First-principles data

trigonal Sc₂Ge₂O₅ (space group P3̄m1) was studied in PBEsol, where its calculated lowest direct bandgap equals 0.930 eV.
Within PBEsol, rhombohedral AlInN₂ (space group R3̄m) (+1% biaxial strain in the (0001) plane, other dimensions held) is found to have a ⟨dNN⟩ of 2.155 angstrom, a minimum first-shell coordination distance d_min of N of 2.106 angstrom and a longest N–neighbour distance in the first coordination sphere of 2.301 angstrom.
Within PET-OMat-S (machine-learned potential), an atomically thin sheet of WSSe (+3% uniaxial strain in its plane, at right angles to a shortest lattice vector, other dimensions held) is found to have an elastic strain energy of 9.769 meV/atom and a σ2D (uniaxial, tensile positive) of 3.336 N/m.
hexagonal In₄Se₃S (space group P6̄m2) was studied in PET-MAD-S 1.6+D3(BJ) (machine-learned potential), where its bulk elastic modulus equals 30 GPa.